LaCoNi [P-6m2], neutral native Co interstitial, simulation box of 24 atoms by HISS → spin polarization near the Fermi level -4.90 %, total spin moment ms of the cell 15.87 μ_B, largest local magnetic moment (spin contribution) 1.900 μ_B